Computed values

Crystal, Case, Method, Remark, "E_seg at the most stable segregation site, relative to a substitutional site in bulk MoSi2 (negative if bound) [eV]"
Si on the Mo site at the (114)[1-10] symmetric tilt grain boundary in C11b MoSi2, areal concentration: one antisite defect in every 0.81 nm², GGA-PBEsol, not checked against measurements, -2.16